Computed values

crystal  system  functional  remark  d(P-H) [Å]  internuclear separation R(P–P) [Å]
gaseous P2H4⁺  doublet, cation of: diphosphane  ωB97X-D3(BJ)  -  1.407  2.121
gaseous P2H4⁻  doublet, anion of: diphosphane  ωB97X-D3(BJ)  the ion is at best metastable  1.421  2.865